Hf3TiO8 (space group I-42m, #121); GGA-PBEsol; static relative permittivity: 47.6
MgZnO2 (space group P3m1, #156), uniaxial strain ∥ [0001]: +0.8%; GGA-PBE; static relative permittivity: 7.9